Calculated properties

In experiments on NbC (Fm-3m), the mean surface energy is 2.35 J/m². the rock-salt NbC(001) surface [Fm-3m] (17.9 Å thick) was studied in PET-OMat-S (machine-learned potential), where its surface energy equals 1.1 J/m².
Within GGA-PBE, the Sr2HfZrO6(100) surface [I4/m] (5.8 Å thick) is found to have a surface energy of 1.0 J/m².
Within GGA-PBE, the CoNiSi2(001) surface [P21] (8.9 Å thick) is found to have a surface energy of 1.2 J/m².
Within GGA-PBEsol, the CdSiBi2(110) surface [I-42d] (4.6 Å thick) is found to have a surface energy of 0.4 J/m².
Within PET-OMat-S (machine-learned potential), the Nb2W3Mo2(100) surface [C2/m] (14.8 Å thick) is found to have a surface energy of 2.9 J/m².
Within r²SCAN+SOC, the BaSrSi4(110) surface [C2221] (20.0 Å thick) (remark: doubtful: it includes the strain energy of another functional's geometry) is found to have a surface energy of 0.9 J/m².
The (11-20) surface of NiCuIn [P3m1] (4.2 Å film) was studied in PET-OMat-S (machine-learned potential), where its surface energy equals 1.0 J/m².
The (110) surface of FeCo3 [P4/mmm] (5.3 Å film) was studied in CHGNet 0.3.0 (machine-learned potential), where its surface energy equals 1.6 J/m².
When Nb (Im-3m) is measured, the mean surface energy is 2.1 J/m² (high temperature, printed temperature unit doubtful). Within ADP (force field), the Nb(111) surface [Im-3m] (9.4 Å thick) is found to have a surface energy of 2.1 J/m².
Within GGA-PBEsol, the Cs4PdNiSb4(010) surface [C2/m] (11.3 Å thick) (remark: doubtful: the cells may differ in a second way, such as a distortion that only some of them made, so their differences needn't come from the stated change) is found to have a surface energy of 0.2 J/m².
the In4GaP5(11-20) surface [R3m] (8.2 Å thick) was studied in GGA-PBEsol, where its surface energy equals 0.7 J/m².
the SrCO3(110) surface [Pnma] (5.6 Å thick) was studied in SevenNet-l3i5 (machine-learned potential), where its surface energy equals 0.5 J/m².
the Ti2SiGe(100) surface [Pmn21] (3.7 Å thick) was studied in GGA-PBEsol, where its surface energy equals 1.9 J/m².
The (001) surface of FeB-type HfSi [Pnma] (13.0 Å film) was studied in PET-MAD-S 1.6 (machine-learned potential), where its surface energy equals 2.4 J/m².
Within r²SCAN, the Hf3C2N(110) surface [I4/mmm] (4.6 Å thick) (remark: doubtful: it includes the strain energy of another functional's geometry) is found to have a surface energy of 1.9 J/m².
Within GGA-PBEsol, the MoN(10-10) surface [P63/mmc] (9.8 Å thick) is found to have a surface energy of 2.3 J/m².
the LaCuCoGe2(100) surface [I-4m2] (4.1 Å thick) was studied in GGA-PBEsol, where its surface energy equals 1.3 J/m².
The (010) surface of In3GaSb4 [Cm] (9.3 Å film) was studied in DFT-LDA (remark: doubtful: it includes the strain energy of another functional's geometry), where its surface energy equals 0.5 J/m².
The (110) surface of rock-salt HfN [Fm-3m] (8.0 Å film) was studied in GGA-PBEsol, where its surface energy equals 3.1 J/m².
Within GGA-PBE, the Ni2CuSn(100) surface [Ama2] (4.2 Å thick) (remark: doubtful: it includes the strain energy of another functional's geometry) is found to have a surface energy of 1.0 J/m².
the Na2Te(010) surface [Pnma] (7.2 Å thick) was studied in GGA-PBE, where its surface energy equals 0.3 J/m².
Experiment gives TiO2 (rutile, P42/mnm) a mean surface energy of 2.2 J/m² (calorimetry). Within Buckingham (force field), the alpha-PbO2-type TiO2(001) surface (9.8 Å thick) is found to have a surface energy of 1.9 J/m².
Within r²SCAN+D4, the BaThTe4(110) surface [C2/m] (17.1 Å thick) (remark: doubtful: it includes the strain energy of another functional's geometry) is found to have a surface energy of 0.7 J/m².
the Y2Sc2InN5(110) surface [I4mm] (9.4 Å thick) was studied in GGA-PBEsol, where its surface energy equals 1.0 J/m².
the Ag2ClBr(11-20) surface [R-3m] (8.1 Å thick) was studied in GGA-PBE, where its surface energy equals 0.2 J/m².
the Ru2P(111) surface [Fm-3m] (6.3 Å thick) was studied in DFT-LDA (remark: doubtful: it includes the strain energy of another functional's geometry), where its surface energy equals 2.3 J/m².
The (100) surface of Ti4CN [I-4m2] (4.2 Å film) was studied in PET-OMAD-S (machine-learned potential), where its surface energy equals 2.0 J/m².
The (100) surface of KAuCl4 [I4/mcm] (3.5 Å film) was studied in DFT-LDA, where its surface energy equals 0.2 J/m².
the CoPd3(111) surface [Pm-3m] (6.7 Å thick) was studied in AM05 (remark: doubtful: it includes the strain energy of another functional's geometry), where its surface energy equals 1.8 J/m².
As measured, Ag (Fm-3m) has a mean surface energy of 1.13 J/m² (solid-vapor interface). Within CHGNet 0.3.0 (machine-learned potential), the fcc Ag(001) surface (12.2 Å thick) is found to have a surface energy of 0.6 J/m².
Within MACE-MPA-0 (machine-learned potential), the TiCoCu2(110) surface [Pmmm] (8.7 Å thick) is found to have a surface energy of 1.4 J/m².
the wurtzite AlN(10-10) surface (13.5 Å thick) was studied in r²SCAN (remark: doubtful: it includes the strain energy of another functional's geometry), where its surface energy equals 2.4 J/m².